Computed values

HISS+SOC gives a slab model of the (100) surface of BaCaZn (about 14 Å thick (on the ordered crystal's own axes), with Sr for the outermost Ca) a calculated electronic band gap of 0.00 eV.